Simulation summary

## Cs2InBiBrCl5 (I4mm)
GGA-PBE results
harmonic mean of the directional hole effective masses: 0.188 m_0

## InGa4AlP6 (Cm), +1.5% (100) biaxial strain, out-of-plane dimension fixed
GGA-PBEsol results
harmonic mean of the directional hole effective masses: 0.252 m_0
energy relative to the unstrained structure: 5.353 meV per atom
mean in-plane stress σ∥ (positive = tensile): 2.776 GPa

## InGa2N3 (P3m1), +3% biaxial strain in the (0001) plane, other dimensions held
GLLB-SC results
harmonic mean of the directional hole effective masses: 0.309 m_0

## cubic CaTiO3 (Pm-3m), at p = 1.5 GPa
LAK results
remark: doubtful
harmonic mean of the directional hole effective masses: 1.184 m_0

## MgGa2S2Se2 (C2)
GGA-PBE results
harmonic mean of the directional hole effective masses: 0.544 m_0

## Sn2GeSi7 (Cm)
GGA-PBE results
harmonic mean of the directional hole effective masses: 0.153 m_0

## In2GaAlO6 (Cm), +2% isotropic strain within the (001) plane
LAK results
harmonic mean of the directional hole effective masses: 2.458 m_0

## InGaSe2 (P-6m2), +1.6% (0001) biaxial strain, out-of-plane dimension fixed
GLLB-SC results
harmonic mean of the directional hole effective masses: 0.286 m_0

## HfZrTiSiO8 (P2), -1% isotropic strain within the (100) plane
r²SCAN results
remark: doubtful
harmonic mean of the directional hole effective masses: 2.712 m_0

## Al2AsSb (R3m)
r2SCAN+rVV10 results
harmonic mean of the directional hole effective masses: 0.224 m_0

## Mo2SeTe3 (Imm2)
optB86b-vdW results
harmonic mean of the directional hole effective masses: 1.421 m_0

## RbBe2BO3F2 (R32)
GGA-PBEsol results
harmonic mean of the directional hole effective masses: 2.507 m_0

## AlB3N3P (Pmm2)
r2SCAN+D3(BJ) results
remark: doubtful
harmonic mean of the directional hole effective masses: 0.437 m_0

## NaLiNb2O6 (R3), -1.2% isotropic strain within the (0001) plane
GLLB-SC results
harmonic mean of the directional hole effective masses: 3.147 m_0

## AgBeN (P2_1/c)
PBE+D4 results
harmonic mean of the directional hole effective masses: 0.738 m_0

## In3GaAl2N6 (P3m1), +1.2% isotropic strain within the (11-20) plane
GGA-PBEsol results
harmonic mean of the directional hole effective masses: 0.267 m_0
energy relative to the unstrained structure: 3.434 meV per atom
mean in-plane stress σ∥ (positive = tensile): 3.635 GPa

## InGaAl2O6 (R3), +2.4% uniaxial strain along [0001]
GGA-PBEsol results
remark: doubtful
harmonic mean of the directional hole effective masses: 1.610 m_0

## InAlPAs (Pmm2), +1% uniaxial strain along [100]
GGA-PBEsol results
harmonic mean of the directional hole effective masses: 0.177 m_0
energy relative to the unstrained structure: 0.689 meV per atom
stress along the uniaxial loading direction (positive for tension): 0.933 GPa

## Sb2OTe2, two-dimensional crystal
PBE+D3(BJ) results
harmonic mean of the directional hole effective masses: 0.469 m_0

## NaScSn2O6 (I-42m)
GGA-PBE results
harmonic mean of the directional hole effective masses: 1.095 m_0

## BaSnBr4 (P4/nmm), on the lattice of PbSnBr4
LDA results
harmonic mean of the directional hole effective masses: 0.938 m_0

## Y3Ga4N7 (C2/m)
r²SCAN results
harmonic mean of the directional hole effective masses: 0.582 m_0

## SnZnO2 (P4mm)
PBE+D3(BJ) results
remark: doubtful
harmonic mean of the directional hole effective masses: 1.185 m_0

## SrMgS2 (R-3m)
GGA-PBEsol results
harmonic mean of the directional hole effective masses: 0.454 m_0
Hill shear modulus: 36.23 GPa
aggregate Young's modulus Y (VRH): 91.39 GPa
elastic stiffness constant C11: 106.2 GPa
elastic stiffness constant C12: 42.28 GPa